crystal & theory & remark & result \\
\hline
rhombohedral NaScO$_{2}$(10$\bar{1}$4) with a cubic CdTe(110) overlayer & r2SCAN+rVV10 & - & work of separation 0.376 J/m²; shortest distance across 2.26 Å; interface dipole 0.900 eV \\
cubic SnTe(100) with a rock-salt MgO(100) overlayer & r2SCAN+rVV10 & - & work of separation 0.410 J/m²; shortest distance across 3.09 Å; interface dipole -0.399 eV \\
cubic HfO$_{2}$(111) with a trigonal CaMg$_{2}$N$_{2}$(0001) overlayer & r2SCAN+rVV10 & - & work of separation 1.71 J/m²; shortest distance across 1.97 Å; interface dipole -0.976 eV \\
Fm-3m Ba2MgWO6(111) on P-3m1 HfS2(0001) & r2SCAN+rVV10 & - & work of separation 0.538 J/m²; shortest distance across 2.67 Å; interface dipole -1.54 eV \\
cubic BaS(100) with a cubic ZrN(100) overlayer, lattice match 2 & r2SCAN+rVV10 & this method failed a lab check: work of separation & work of separation 0.661 J/m² \\
cubic InAs(100) with a rock-salt LiI(100) overlayer & r2SCAN+rVV10 & - & work of separation 0.530 J/m²; shortest distance across 2.72 Å; interface dipole -0.369 eV \\
F-43m BeSe(100) on I4/mmm Sm2O2Te(101) & r2SCAN+rVV10 & - & work of separation 1.36 J/m²; shortest distance across 1.52 Å; interface dipole 3.19 eV \\
Fm-3m RbF(100) on R-3m Ba2NF(10-14) & r2SCAN+rVV10 & - & work of separation 0.628 J/m²; shortest distance across 2.74 Å; interface dipole -0.981 eV \\